DFT results

1. Fr2AgGaF6 (Fm-3m), +1.5% biaxial strain in the (111) plane: r2SCAN+D3(BJ)-ATM volume per atom 18 Å³ per atom